Compound	Space group	System	Theory	Remark	ΔE_sub [eV]
sulphotsumoite (Bi3Te2S)	-	magnesium on the bismuth site (Mg_{Bi}) (next to 6 Te), on 1 of 18 sublattice sites	HSE06	doubtful: it includes the strain energy of another functional's geometry	-1.5
Ni6TaHf	P-6m2	aluminum on the nickel site (Al_{Ni}) (site 1 of 2), on 1 of 18 sublattice sites	HSE06	-	0.2
Zn4Se3Te	Amm2	antimony on the tellurium site (Sb_{Te}), on 1 of 4 sublattice sites	HSE06	doubtful	2.0
Sr2Ru2O7	I41/amd	Se substituting for O (next to 4 Sr), 1 in 28	r2SCAN	doubtful	4.1
Ge3Si	R-3	arsenic on the silicon site (As_{Si}), on 1 of 16 sublattice sites	LDA	doubtful: it includes the strain energy of another functional's geometry	0.1
palmierite-type Nb2Ba3O8	-	calcium on the barium site (Ca_{Ba}) (6-fold site), on 1 of 12 sublattice sites	HSE06	-	0.5
Pt3Al	I4/mcm	Au substituting for Pt (site 1 of 2), 1 in 24	PET-OMat-S (machine-learned potential)	-	0.5
ZnSe	R3m	aluminum on the zinc site (Al_{Zn}) (site 1 of 3), on 1 of 12 sublattice sites	AM05	doubtful: it includes the strain energy of another functional's geometry	1.2
pyrite-type PdN2	Pa-3	Sn substituting for Pd, 1 in 16	MACE-MPA-0 (machine-learned potential)	-	0.4
Ni4Hf3As4	P1	silicon on the arsenic site (Si_{As}) (site 1 of 4), on 1 of 12 sublattice sites	r2SCAN+SOC	doubtful: it includes the strain energy of another functional's geometry	0.4
Al3Pt2	P-3m1	scandium on the platinum site (Sc_{Pt}), on 1 of 18 sublattice sites	OFR2	doubtful: it includes the strain energy of another functional's geometry	3.7
chalcopyrite ZnSiAs2	I-42d	cadmium on the zinc site (Cd_{Zn}), on 1 of 8 sublattice sites	PBEsol	-	0.4